Computed values

When a (001)-oriented tetragonal La2Zr2O5Se2 surface in I4/mmm (Se-terminated, with La beneath, from the bulk band edges) is calculated with hybrid DFT (HSE06), the ionization energy is 6.4 eV.

When a (31-42)-oriented rhombohedral NiSc7Br12 surface in R-3 (Sc-terminated, with NiSc5Br12 beneath, from the bulk band edges) is calculated with hybrid DFT (HSE06), the ionization energy is 4.0 eV.

We ran r2SCAN+rVV10 on a (101)-oriented tetragonal MnGa2Se4 surface in P-42m (terminated by a half-occupied layer of GaSe2, with Se beneath, from the bulk band edges) and found that its ionization energy is 5.6 eV.

We ran DFT (r2SCAN) on a (10-10)-oriented trigonal CaCd2P2 surface in P-3m1 (terminated by a half-occupied layer of Ca, with CdP beneath, from the bulk band edges) and found that its ionization energy is 3.3 eV.

When the (110) surface of BaZrO3 in I4/mcm (ending in BaO over ZrO2, from the bulk band edges) is calculated with hybrid DFT (HSE06), the ionization energy is 4.7 eV.

When a (100)-oriented orthorhombic KBaPO4 surface in Pnma (Ba-terminated, with O beneath, from the bulk band edges) is calculated with DFT (r2SCAN), the ionization energy is 4.2 eV.

When a (0001)-oriented trigonal SrMg2As2 surface in P-3m1 (Mg-terminated, with As beneath, from the bulk band edges) is calculated with hybrid DFT (HSE06), the ionization energy is 4.1 eV.

When a (010)-oriented triclinic C7H7KO6S surface in P-1 (H-terminated, with O beneath, from the bulk band edges) is calculated with r2SCAN+rVV10, the ionization energy is 6.7 eV.

When a (001)-oriented monoclinic Ba3Si2As4 surface in C2/c (Si-terminated, with As beneath, from the bulk band edges) is calculated with r2SCAN+rVV10, the ionization energy is 3.9 eV.

When the (112) surface of Be2TeSe in P-4m2 (ending in Be2TeSe over Be2TeSe, from the bulk band edges) is calculated with DFT (r2SCAN), the ionization energy is 5.6 eV.

We ran hybrid DFT (HSE06) on a (11-20)-oriented trigonal MgZn7O8 surface in P3m1 (Zn4O4-terminated, with MgZn3O4 beneath, from the bulk band edges) and found that its ionization energy is 7.1 eV.

We ran r2SCAN+rVV10 on a (11-20)-oriented rhombohedral Mg4ZnSe5 surface in R3m (Mg4ZnSe5-terminated, with Mg4ZnSe5 beneath, from the bulk band edges) and found that its ionization energy is 6.3 eV.